PBEsol predicts that FeCo3PtNi3 [P-4m2, no. 115] (ε_[001] = -0.8%, uniaxial) has a net magnetization of 1.24 Bohr magnetons per atom.
EAM (force field) gives FeNi7 [C2/m] a minimum optical phonon frequency ω_min at the Γ point (imaginary modes negative) of 131.2 1/cm.
LDA gives ReRu9 [P-6m2, no. 187] (-0.5% biaxial strain parallel to (0001)) a cell parameter a of 2.666 Å, a unit cell dimension c of 21.18 Å, a crystal density of 13.96 g cm⁻³, a mean NN distance of 2.614 Å, a d_min(Re–first shell) of 2.640 Å and a distance from Re to its farthest first-shell neighbor of 2.666 Å.
PBE gives CdHgS2 [P-4m2] (on the lattice of CdHgSe2) (remark: doubtful) a Voigt–Reuss–Hill shear modulus of 15.50 GPa, a Young's modulus E in the Hill approximation of 38.71 GPa, an elastic stiffness c11 of 50.22 GPa, an elastic stiffness c12 of 8.54 GPa, an elastic stiffness c13 of 18.51 GPa and an elastic stiffness c33 of 39.63 GPa.